Simulation summary

We ran r2SCAN+D3(BJ) on SnZnSe2 in R3m (at 4 GPa) (remark: without LO-TO splitting) and found that its top zone-centre optical mode is 261 1/cm.

When BaCu3In in I4mm is calculated with HSE06 hybrid DFT (remark: without LO-TO splitting), the top zone-centre optical mode is 168 1/cm.

We ran DFT (PBEsol) on NbWV2Si4 in Pmm2 (remark: without LO-TO splitting) and found that its top zone-centre optical mode is 443 1/cm.

We ran HSE06 hybrid DFT on Ga5AlP2As4 in R3 (uniaxial strain ε = +3.6% along [1-100]) (remark: without LO-TO splitting) and found that its top zone-centre optical mode is 407 1/cm.

We ran DFT (PBEsol) on Na3PTe4 in I-43m (remark: without LO-TO splitting) and found that its top zone-centre optical mode is 326 1/cm.

When BaCuAlSi2 in I-4m2 (uniaxial strain ε = +1.6% along [001]) is calculated with r2SCAN meta-GGA (remark: without LO-TO splitting), the top zone-centre optical mode is 342 1/cm.

When Rh2PtCu3 in Amm2 (shear strain of +6.75% between the [100] and [010] directions) is calculated with DFT (PBEsol) (remark: without LO-TO splitting), the top zone-centre optical mode is 257 1/cm.

When RuCuAl4 in R-3m is calculated with MACE-MPA-0 (machine-learned potential) (remark: without LO-TO splitting), the top zone-centre optical mode is 301 1/cm.

When Na2TlPO4 in I-42m is calculated with HSEsol (remark: without LO-TO splitting), the top zone-centre optical mode is 1011 1/cm.

We ran PET-OMat-S (machine-learned potential) on RhPt in R-3m (remark: without LO-TO splitting) and found that its top zone-centre optical mode is 229 1/cm.

When MgCd5S2Te4 in P3m1 is calculated with HISS (remark: without LO-TO splitting), the top zone-centre optical mode is 371 1/cm.

When MoRh2 in Cmcm is calculated with r2SCAN meta-GGA (remark: without LO-TO splitting), the top zone-centre optical mode is 241 1/cm.

We ran r2SCAN meta-GGA on InGa5Sb6 in R3 (-1% biaxial strain parallel to (0001)) (remark: without LO-TO splitting) and found that its top zone-centre optical mode is 226 1/cm.

When HfPt3B in Pm-3m (on the lattice of HfRh3B) is calculated with r2SCAN meta-GGA (remark: doubtful; without LO-TO splitting), the top zone-centre optical mode is 617 1/cm.

When Sb4S3SeTe2 in R3m is calculated with r2SCAN+D3(BJ) (remark: without LO-TO splitting), the top zone-centre optical mode is 254 1/cm.

When half-Heusler TiCoAs in F-43m (at 4 GPa) is calculated with r2SCAN meta-GGA (remark: without LO-TO splitting), the top zone-centre optical mode is 303 1/cm.

We ran HSE06 hybrid DFT on Rb2AlF6 in P-3m1 (at the lattice parameters of K2AlF6) (remark: without LO-TO splitting) and found that its top zone-centre optical mode is 583 1/cm.

We ran PET-OMat-S (machine-learned potential) on WNbAl10 in P312 (remark: without LO-TO splitting) and found that its top zone-centre optical mode is 372 1/cm.

We ran MACE-MPA-0 (machine-learned potential) on Y2AsO2 in I4/mmm (remark: without LO-TO splitting) and found that its top zone-centre optical mode is 523 1/cm.

We ran PET-OMAD-S+D3(BJ) (machine-learned potential) on In2AlP2As in I-4m2 (-0.8% biaxial strain in the (001) plane) (remark: without LO-TO splitting) and found that its top zone-centre optical mode is 416 1/cm.

We ran DFT (PBEsol) on ScRhAgAu in Pmmm (remark: without LO-TO splitting) and found that its top zone-centre optical mode is 232 1/cm.

We ran r2SCAN meta-GGA on CsVCl6 in F-43m (remark: without LO-TO splitting) and found that its top zone-centre optical mode is 343 1/cm.

When In2GeF4 in I4/mmm is calculated with DFT-LDA (remark: without LO-TO splitting), the top zone-centre optical mode is 365 1/cm.

We ran r2SCAN meta-GGA on NbB3 in R-3m (at the lattice parameters of MoB3) (remark: without LO-TO splitting) and found that its top zone-centre optical mode is 902 1/cm.